Calculated properties

We ran PBE on the Sn-Al compound SnAl2 [Immm] (-1.6% biaxial strain in the (010) plane) and found that its maximum distance from Al to its first-shell neighbors is 3.170 Å and its lattice strain Δd/d0 of the (010) planes is 1.203 %.